| Compound | Space group | Functional | ΔHf [eV/atom] | measured |
|---|---|---|---|---|
| ilmenite-type ZnSiO3 | R-3 | DFT (LDA) | -2.70 | ZnSiO3 (phase not stated): formation enthalpy -1262 kJ/mol |